First-principles data

formula  system  functional  remark  result
gaseous IrH(C2H4)(acac)(OH)  acac: acetylacetonate  ωB97X-D3(BJ)  -  dipole moment 4.07 D
isolated neutral Si–Fe diatomic system  lowest state found, positive when the dipole vector (− to +) points toward Fe  scalar-relativistic r2SCAN  -  permanent dipole moment (PDM) at R = 0.2 Å -4.10 D; permanent dipole moment (PDM) at R = 0.25 Å -3.09 D; permanent dipole moment (PDM) at R = 0.3 Å -0.98 D; permanent dipole moment (PDM) at R = 0.35 Å -0.70 D; permanent dipole moment (PDM) at R = 0.4 Å -0.67 D; permanent dipole moment (PDM) at R = 0.45 Å -1.19 D
gaseous Y(C5Me5)2(allyl)  from the crystal with space group P21/c, 4 formula units per primitive cell  rev-vdW-DF2  -  dipole moment 1.56 D; mean Y-C bond length 2.645 Å
gaseous P(NHtBu)3  -  PBE0-D3(BJ)  -  dipole moment 0.18 D; HOMO energy level -5.26 eV; theoretical E_LUMO − E_HOMO 5.02 eV; ZPE 1095.1 kJ/mol; absolute entropy at 298 K (standard state) 608 J/(mol K); strongest infrared absorption peak, harmonic wavenumber 1258 1/cm
gaseous W(CO)5(SMe2)  -  PBE0-D3(BJ)  -  dipole moment 5.74 D; HOMO energy level -6.29 eV; theoretical E_LUMO − E_HOMO 4.46 eV; ZPE 314.4 kJ/mol; absolute entropy at 298 K (standard state) 562 J/(mol K); strongest infrared absorption peak, harmonic wavenumber 2049 1/cm
gaseous Mo(OB(OSiH3)2)Cl4  -  ωB97X-D3(BJ)  -  dipole moment 2.48 D
gaseous Mo(C4H6)3 (C4H6 has SMILES C=CC=C)  from the crystal with space group P63/m, 2 formula units per primitive cell, an ordered model of a disordered crystal  rev-vdW-DF2  -  dipole moment 0.03 D; harmonic wavenumber of the lowest-frequency vibrational mode 95 1/cm; mean Mo-C bond length 2.308 Å
gaseous Hf(C14H24N)(C7H7) (C14H24N has SMILES Cc1c(C(C)(C)C)[n-]c(C(C)(C)C)c1C, C7H7 has SMILES C1=CC=C[CH-]C=C1)  from the crystal with space group P212121, 4 formula units per primitive cell, hypothetical packing copied from the Zr analogue  rev-vdW-DF2  -  dipole moment 3.07 D; mean Hf-N bond length 2.305 Å; mean Hf-C bond length 2.372 Å
gaseous Al(CH3C(CH3)O)(CH3)2  -  ωB97X-D3(BJ)  -  dipole moment 0.88 D
isolated neutral Cr–Co diatomic system  lowest state found, positive when the dipole vector (− to +) points toward Co  scalar-relativistic r2SCAN  -  permanent dipole moment (PDM) at R = 1.8 Å -1.10 D; permanent dipole moment (PDM) at R = 2 Å -1.25 D
gaseous LaCp3(thf)  thf: tetrahydrofuran  PBE0-D3(BJ)  -  dipole moment 5.28 D; HOMO energy level -5.59 eV; theoretical E_LUMO − E_HOMO 5.08 eV; ZPE 970.0 kJ/mol; absolute entropy at 298 K (standard state) 630 J/(mol K); strongest infrared absorption peak, harmonic wavenumber 776 1/cm
gaseous Zr(OSiH2OSiH2OH)(N(CH3)2)3  -  ωB97X-D3(BJ)  a species has a lower, rearranged form  dipole moment 4.24 D
gaseous RhCp(chd)  chd: 1,3-cyclohexadiene  PBE0-D3(BJ)  -  dipole moment 0.32 D; HOMO energy level -5.61 eV; theoretical E_LUMO − E_HOMO 5.35 eV; ZPE 550.3 kJ/mol; absolute entropy at 298 K (standard state) 422 J/(mol K); strongest infrared absorption peak, harmonic wavenumber 3024 1/cm
gaseous WOF4(NMe3)  -  PBE0-D3(BJ)  -  dipole moment 4.82 D; HOMO energy level -8.51 eV; theoretical E_LUMO − E_HOMO 5.47 eV; ZPE 359.9 kJ/mol; absolute entropy at 298 K (standard state) 465 J/(mol K); strongest infrared absorption peak, harmonic wavenumber 666 1/cm
gaseous Si(OSiMe3)4  -  PBE0-D3(BJ)  -  dipole moment 0.47 D; HOMO energy level -7.85 eV; theoretical E_LUMO − E_HOMO 7.48 eV; ZPE 1221.9 kJ/mol; absolute entropy at 298 K (standard state) 924 J/(mol K); strongest infrared absorption peak, harmonic wavenumber 1065 1/cm
isolated neutral H–Ga diatomic system  lowest state found, positive when the dipole vector (− to +) points toward Ga  scalar-relativistic r2SCAN  -  permanent dipole moment (PDM) at R = 0.05 Å -0.11 D; permanent dipole moment (PDM) at R = 0.07 Å -0.13 D; permanent dipole moment (PDM) at R = 0.1 Å -0.11 D; permanent dipole moment (PDM) at R = 0.125 Å -0.10 D; permanent dipole moment (PDM) at R = 0.15 Å -0.09 D; permanent dipole moment (PDM) at R = 0.2 Å -0.10 D